First-principles data

Formula	Symmetry	Functional	Energy relative to the composition-weighted average of Cs₂MgSnS₄ and K₂MgSnS₄ in their I4̄2m forms [meV per atom]
CsKMgSnS4	I222	PBE0-1/3	9.783